Compound; System; Functional; Remark; net Bader charge on the gas-derived atoms at the transition state [e]
bare anatase TiO2(101); reaction Sn(NMe2)4 → Sn(NMe2)3* + NMe2* (dissociative adsorption), 1.16 nm² cell; r2SCAN+rVV10; "crowded by its periodic images; charges from the smooth valence density"; 0.30